Calculated properties

CdAlSbSe (Pmn21), temperature: 600, bands: hse06, carriers: holes, doping: 19 / perturbation theory (r2SCAN) / optical dielectric constant (AMSET input): 8.2
Ag2GeSe2S (#36) / perturbation theory (r2SCAN) / optical dielectric constant (AMSET input): 8.6
Rh2Sn3S3 (R-3) / perturbation theory (r2SCAN) / optical dielectric constant (AMSET input): 14.6
Rb2SnP2 (Ibam) / perturbation theory (r2SCAN) / optical dielectric constant (AMSET input): 5.2
Cu2BeSnTe4 (I-4) / perturbation theory (r2SCAN) / optical dielectric constant (AMSET input): 13.2
BiNaTe2 (#166) / perturbation theory (r2SCAN) / optical dielectric constant (AMSET input): 12.0
ZnCu2GeSe2S2 (#5) / perturbation theory (r2SCAN) / optical dielectric constant (AMSET input): 9.7
ZnMg2SeS2 (#36) / perturbation theory (r2SCAN) / optical dielectric constant (AMSET input): 4.4
Ba2SiTe4 (#11) / perturbation theory (r2SCAN) / optical dielectric constant (AMSET input): 6.5
BeAg2GeSe4 (#82) / perturbation theory (r2SCAN) / optical dielectric constant (AMSET input): 8.0
SnGa4Sb2Te (#82), temperature: 900, bands: hse06, carriers: electrons, doping: 19 / perturbation theory (r2SCAN) / optical dielectric constant (AMSET input): 15.9
Mg5CaSb4 (#164) / perturbation theory (r2SCAN) / optical dielectric constant (AMSET input): 10.0